First-principles data

r2SCAN meta-GGA predicts that La2ScNi3Ge4 [P-4m2] has a formation energy of -0.74 eV/atom.